First-principles data

According to harmonic transition-state theory on r2SCAN+rVV10//rev-vdW-DF2, CH3C(O)2CHC(CH)O* + O* -> CH3C(O)2CHC(C)O* + OH* on Mo (110) (remark: the same calculation in rev-vdW-DF2 missed its lab check on barriers) has a lg(k_f/s⁻¹) at 200 °C, site-normalised, unit coverages of -0.4, a lg(k_f/s⁻¹) at 300 °C, site-normalised, unit coverages of 1.9, a lg(k_f/s⁻¹) at 400 °C, site-normalised, unit coverages of 3.6 and a 300 °C reverse rate constant per site at unit coverages, log10(k/s⁻¹) of 8.9.
According to harmonic transition-state theory on r2SCAN+rVV10//rev-vdW-DF2, the reaction Al(CH3)* + H* → Al* + CH4* on Rh(111) (remark: the same calculation in rev-vdW-DF2 missed its lab check on barriers; the slab's lower magnetic state isn't used) has a lg(k_f/s⁻¹) at 200 °C, site-normalised, unit coverages of -5.5, a lg(k_f/s⁻¹) at 300 °C, site-normalised, unit coverages of -2.3, a lg(k_f/s⁻¹) at 400 °C, site-normalised, unit coverages of -0.1 and a 300 °C reverse rate constant per site at unit coverages, log10(k/s⁻¹) of 3.3.
According to harmonic transition-state theory on RPBE//rev-vdW-DF2, CH2C(C)C(CH2)O* → CH2CO* + CH2CC* on Ru(10-11) has a log10 k_f(200 °C) in s⁻¹ of 8.7, a log10 k_f(300 °C) in s⁻¹ of 9.6, a log10 k_f(400 °C) in s⁻¹ of 10.2 and a 300 °C reverse rate constant per site at unit coverages, log10(k/s⁻¹) of 5.8.
At the harmonic transition-state theory on rev-vdW-DF2 level, Ir(CH2CHCH2)3* + O* -> Ir(CH2CHCH2)2* + CH2CH(CH2)O* on Ir (211) (remark: this method missed its lab check on barriers; the path may rise further; a much lower path may exist; only an estimate, as no saddle converged; further bonds break past the saddle) shows a lg(k_f/s⁻¹) at 200 °C, site-normalised, unit coverages of -44.7, a lg(k_f/s⁻¹) at 300 °C, site-normalised, unit coverages of -34.2, a lg(k_f/s⁻¹) at 400 °C, site-normalised, unit coverages of -26.8 and a 300 °C reverse rate constant per site at unit coverages, log10(k/s⁻¹) of -33.9.